Calculated properties

According to DFT-r2SCAN, Ca2Pd3CuAl4 in P-4m2 has a ρ × λ (worst axis) of 21.2 ×10⁻¹⁶ Ω m².

At the r2SCAN+rVV10 level, InSnSb in R3m shows a real permittivity ε′ at 633 nm of -20 and an imaginary part of the dielectric constant at a wavelength of 633 nm of 30.